DFT results

Calculations on the reaction Ir(MeCp)(chd)* + H* → Ir(chd)* + MeCpH* on Ir(100) (MeCpH: 1-methylcyclopentadiene, chd: 1,3-cyclohexadiene) with RPBE//rev-vdW-DF2 (remark: an adsorbate's ring lies on the surface, and has nearly left its metal; the saddle is only one stage's, and another may be higher; the barrier may be far too high, as the path may not begin at the reactant's lowest pose; DFT didn't follow the whole path) yield an activation energy relative to the separately adsorbed reactants of 1.00 eV.

Calculations on the CHC(O)O* + O* → CC(O)O* + OH* step on the (100) surface of Rh with rev-vdW-DF2 (remark: this method missed its lab check) yield an activation energy relative to the separately adsorbed reactants of 0.83 eV.